Simulation summary

[r2SCAN on HSE06 geometries] β-gallium(III) oxide (space group C2/m, #12), Ca atom occupying a Ga lattice site complexed with an O vacancy, charge +3, spin 1, on the Ga site with 4 O at a mean 1.84 Å and the O site with 3 Ga at a mean 1.91 Å, about C1 symmetry: integrated spin density summed over all Ca sites = -0.01 electrons, integrated spin density summed over all Ga sites = -0.05 electrons, integrated spin density summed over all O sites = 2.06 electrons
[DD-PBE0 on HSE06 geometries] baddeleyite-type hafnia, Ca atom occupying a Hf lattice site complexed with the Cu interstitial, charge 0, spin 1/2, about C1 symmetry: integrated spin density summed over all Ca sites = 0.00 electrons, integrated spin density summed over all Cu sites = 0.64 electrons, integrated spin density summed over all Hf sites = 0.00 electrons, integrated spin density summed over all O sites = 0.37 electrons